Simulation summary

1. Cd2SiO4 in C2/m: PBEsol (remark: without LO-TO splitting) highest zone-center phonon 766 cm-1